Simulation summary

Crystal  System  Method  Remark  Reaction enthalpy at 298 K [eV]
the reaction MoCp(CO)2(NO)(g) + 4 HCOOH(g) → Mo(s) + 11 CO(g) + 13/2 H2(g) + 1/2 N2(g)  -  ωB97M-V with measured sublimation enthalpies  this method missed its lab check  5.03
reaction Ni(PF3)4(g) + 3/2 AlH(CH3)2(g) → NiAl(s) + 1/2 Al(CH3)3(g) + 4 PF3(g) + 3/2 CH4(g)  -  ωB97M(2) with measured sublimation enthalpies and rev-vdW-DF2's formation energy of the solid  the same calculation in ωB97M-V missed its lab check  0.95
the reaction Ru(acac)2(CO)2(g) + 3/2 SiH3Cl(g) → RuSi(s) + 4/5 CH2CCCCH2(g) + 1/2 SiHCl3(g) + 2 CH3CHO(g) + 4 CO(g) + 17/5 H2(g)  acac: acetylacetonate  ωB97M-V with measured sublimation enthalpies and rev-vdW-DF2's formation energy of the solid  this method missed its lab check  5.45
reaction Mo(N(CH3)2)4(g) + 2 SiH3N(CH3)2(g) → MoSi2(s) + 6 HN(CH3)2(g)  -  ωB97M-V with measured sublimation enthalpies and rev-vdW-DF2's formation energy of the solid  this method missed its lab check  -3.48
reaction 3 Al(CH3CH(CH2)CH3)3(g) + Ti(C6H6)2(g) → Al3Ti(s) + 2 C6H6(g) + 9 CH3C(CH2)CH3(g) + 9/2 H2(g)  -  ωB97M(2) with measured sublimation enthalpies and rev-vdW-DF2's formation energy of the solid  the same calculation in ωB97M-V missed its lab check  4.55
the reaction Nb(N(CH3)2)5(g) + Si2H6(g) → NbSi2(s) + 5 CH3NCH2(g) + 11/2 H2(g)  -  CCSD(T) with measured sublimation enthalpies and rev-vdW-DF2's formation energy of the solid  -  3.09
the reaction Ir(acac)(CO)2(g) + 15/4 O2(g) → Ir(s) + 3 CO2(g) + 4 CO(g) + 2 H2(g) + 3/2 H2O(g)  acac: acetylacetonate  ωB97M-V with measured sublimation enthalpies  this method missed its lab check  -13.31
reaction 3 Ir(acac)3(g) + 10 SiH3Cl(g) → Ir3Si5(s) + 9/2 CH3CHCH2(g) + 5 SiCl2(g) + 9 CH2CO(g) + 9/2 C2H4(g) + 9/2 CO2(g) + 15 H2(g)  acac: acetylacetonate  ωB97M(2) with measured sublimation enthalpies and rev-vdW-DF2's formation energy of the solid  the same calculation in ωB97M-V missed its lab check  16.96
reaction IrH(PF3)4(g) + 5/2 [AlI3]2(g) + 13 H2(g) → IrAl(s) + 4 AlF3(g) + 4 PH3(g) + 15 HI(g)  -  CCSD(T) with measured sublimation enthalpies and rev-vdW-DF2's formation energy of the solid  -  7.16
reaction Ru(C6H6)(chd)(g) + 1/2 O2(g) → Ru(s) + 2 C6H6(g) + H2O(g)  chd: 1,3-cyclohexadiene  CCSD(T) with measured sublimation enthalpies  -  -3.37
reaction 2 Ni(acac)2(g) + SiCl4(g) + 4 H2(g) → Ni2Si(s) + 4 CH3C(O)CHCCH2(g) + 4 HCl(g) + 4 H2O(g)  acac: acetylacetonate  ωB97M(2) with measured sublimation enthalpies and rev-vdW-DF2's formation energy of the solid  the same calculation in ωB97M-V missed its lab check  8.68
reaction 3 Rh(C2H4)2Cp(g) + 4/3 Si3H8(g) → Rh3Si4(s) + 3 CpH(g) + 6 C2H4(g) + 23/6 H2(g)  -  ωB97M-V with measured sublimation enthalpies and rev-vdW-DF2's formation energy of the solid  this method missed its lab check  -6.71
reaction Rh(C2H4)2(acac)(g) + 9 O2(g) → Rh(s) + 9 CO2(g) + 11/2 H2(g) + 2 H2O(g)  acac: acetylacetonate  ωB97M-V with measured sublimation enthalpies  this method missed its lab check  -38.32
the reaction Ni(dmap)2(g) + 2 SiH2I2(g) → NiSi2(s) + 2 CH3N(CH3)CH2C(CH3)O(g) + H2(g) + 4 HI(g)  dmap: 1-dimethylamino-2-propoxide  ωB97M-V with measured sublimation enthalpies and rev-vdW-DF2's formation energy of the solid  this method missed its lab check  1.85
reaction Ni(PF3)4(g) + 1/2 Si2H6(g) → NiSi(s) + 4 PF3(g) + 3/2 H2(g)  -  CCSD(T) with measured sublimation enthalpies and rev-vdW-DF2's formation energy of the solid  -  0.49
reaction Ru(chd)(CO)3(g) + 6 Al(C2H5)3(g) → RuAl6(s) + C6H6(g) + 9 C2H4(g) + 9 C2H6(g) + 3 CO(g) + H2(g)  chd: 1,3-cyclohexadiene  CCSD(T) with measured sublimation enthalpies and rev-vdW-DF2's formation energy of the solid  -  0.15
reaction 2 RuH2(PF3)4(g) + 3/2 Si2H6(g) → Ru2Si3(s) + 8 PF3(g) + 13/2 H2(g)  -  CCSD(T) with measured sublimation enthalpies and rev-vdW-DF2's formation energy of the solid  -  0.50
the reaction Ni(tmeda)Cl2(g) + 2 Al(C2H5)3(g) → Ni(s) + 2 Al(C2H5)2Cl(g) + tmeda(g) + C2H4(g) + C2H6(g)  tmeda: tetramethylethylenediamine  CCSD(T) with measured sublimation enthalpies  -  -0.88
the reaction Ta(CH3)3Cl2(g) + 2 SiH3N(CH3)2(g) → TaSi2(s) + 2 CH3NCH2(g) + 3/2 H2(g) + 3 CH4(g) + 2 HCl(g)  -  CCSD(T) with measured sublimation enthalpies and rev-vdW-DF2's formation energy of the solid  -  -0.23
the reaction Pt(CH3)2(cod)(g) + 2 SiH2Cl2(g) → PtSi(s) + CH2CHCCH(g) + SiCl2(g) + 2 C2H2(g) + 3 H2(g) + 2 CH3(g) + 2 HCl(g)  cod: 1,5-cyclooctadiene  ωB97M(2) with measured sublimation enthalpies and rev-vdW-DF2's formation energy of the solid  the same calculation in ωB97M-V missed its lab check  11.48
WSi2(s) formation via WCl6(g) + 7/2 SiH3N(CH3)2(g) → WSi2(s) + 3/2 SiCl4(g) + 7/2 HN(CH3)2(g) + 7/2 H2(g)  -  ωB97M-V with measured sublimation enthalpies and rev-vdW-DF2's formation energy of the solid  this method missed its lab check  -5.39
reaction Co(Me-amd)2(g) + SiHCl3(g) → CoSi(s) + 2 CH3NCNCH3(g) + C2H4(g) + 3 HCl(g)  Me-amd: N,N'-dimethylacetamidinate  ωB97M-V with measured sublimation enthalpies and rev-vdW-DF2's formation energy of the solid  this method missed its lab check  3.51
reaction Cu(acac)2(g) + 4 AlH3(N(CH3)3)(g) → CuAl2(s) + 2 AlH2(acac)(g) + 4 N(CH3)3(g) + 4 H2(g)  acac: acetylacetonate  ωB97M-V with measured sublimation enthalpies and rev-vdW-DF2's formation energy of the solid  this method missed its lab check  -3.33